Simulation summary

A Br atom (bonded to Hf, and to Hf of the surface) of intact adsorbed HfBr4 on a-HfO₂ with OH coverage of 6.7 nm⁻² (areal coverage of 0.84 per square nanometer) was studied in r2SCAN on r2SCAN+rVV10 geometries (remark: one small patch, and a learned potential made the glass), where its Bader atomic charge q(Br) in the electronic ground state equals -0.64 e, its Bader charge on core-ionised Br, counting the hole's positive charge equals 0.06 e and its extra electrons in the adsorbate's Bader volumes with the core hole relative to the ground state (overestimate of charge transfer) equals 0.15.